DFT results

With r²SCAN+rVV10, we obtain for a surface Ir atom (bonded to 9 Ir, and to S of the adsorbate; 1.0 Å below the adsorbate-free surface's top heavy atom) beside intact adsorbed SOCl2 on Ir(111), with a quarter layer of O in fcc hollows (2×2) (coverage 0.98 per nm²) (remark: at best metastable, as a reacted form is lower) a minimum Ir–Ir bond length of 2.73 Å, a longest Ir-Ir bond distance of 2.86 Å and a bond length between surface Ir and adsorbate S of 2.18 Å.